Calculated properties

[PBE0-D3(BJ)/SMD//B3LYP-D4] Si-Si bond rupture of Si(OH)F-Si under attack by water (with help from NH3) in aqueous solution, on an edge of a ten-atom cage of silicon with H caps, as on a (100) face (cluster model), 1 M etchant, 3 more waters treated explicitly, associative channel (remark: this method missed its lab check): Gibbs free energy change from the separated reactants to the product complex at 25 °C = -70.4 kJ/mol